First-principles data

Ti$_{2}$V$_{2}$Ru intermetallic (No. 139) / r2SCAN with spin–orbit coupling / V orbital moment for magnetization along [110] -0.021 Bohr magnetons